| Crystal | Space group | Case | Functional | Calculated bandgap [eV] |
|---|---|---|---|---|
| tetragonal SrLiNaSiO4 | I-4, No. 82 | -3% (001) biaxial strain, out-of-plane dimension fixed | HSE06 | 6.88 |